DFT results

Crystal & Case & Theory & Remark & Base-10 logarithm of the reaction rate in s⁻¹ per unoccupied site, starting from the gaseous reactant at 1 Torr and 25 °C & Base-10 logarithm of the reaction rate in s⁻¹ per unoccupied site, starting from the gaseous reactant at 1 Torr and 250 °C & Base-10 logarithm of the reaction rate in s⁻¹ per unoccupied site, starting from the gaseous reactant at 1 Torr and 600 °C & log₁₀ of the surface reaction rate constant k (s⁻¹) from the adsorbed state at 25 °C & log₁₀ of the surface reaction rate constant k (s⁻¹) from the adsorbed state at 250 °C & log₁₀ of the surface reaction rate constant k (s⁻¹) from the adsorbed state at 600 °C \\
\hline
Si(100)-(2×1), with one Cl on each dimer atom & etch step (*Si)2(*SiCl)SiCl + H2O(g) → (*Si)2(*SiCl)Si(OH) + HCl(g) (H2O replacing Cl), 1.18 nm² cell & transition-state theory on HSE06-D3(BJ)//r2SCAN+rVV10 & r2SCAN+rVV10 missed its lab check on barriers & -7.6 & -3.6 & -1.3 & -1.7 & 4.1 & 7.1 \\